DFT results

With r²SCAN, we obtain for an As dangling bond (backed by one Al, one Ga and one In) with added NH2 near the interface of Al2O3 on As-terminated In0.5Ga0.5As(001) (0.8 Å into the In0.5Ga0.5As from interface 2, the lower As-terminated (001) face of In0.5Ga0.5As against Al2O3) (remark: one site in one model; the site was built around H, so may be tight; a lower structure may be missing; the passivant also bonds to other atoms; not checked against measurements) an energy released on binding a free NH₂ radical, EF at the CBM of In₀.₅Ga₀.₅As of 2.86 eV.